When the initial uptake of tetrakis(dimethylamido)hafnium after the inhibitor 1,3-dimethylimidazol-2-ylidene (100 Pa; a full layer wherever it stays) on clean (110) surface of tungsten in comparison with amorphous HfO2 bearing 6.7 OH per square nanometer (precursor at 10 Pa) is calculated with transition-state theory on r²SCAN+rVV10 (no better than guessing on published processes) (remark: this method missed its lab check on sticking probabilities; first steps on ideal surfaces, not a film's selectivity; one patch of a glass that a learned potential made; this approach missed its lab check on selectivity; uptake on W(110) is rough), the log10 of the uptake rate ratio of W(110) to HfO2 at 150 °C is -20.1, the log10 of the uptake rate ratio of W(110) to HfO2 at 250 °C is -18.3 and the log10 of the uptake rate ratio of W(110) to HfO2 at 350 °C is -17.0.